Computed values

We ran SCAN0 on Na₂ZnSiS₂Se₂ (space group Fmm2, #42) and found that its calculated lowest direct bandgap is 3.474 eV.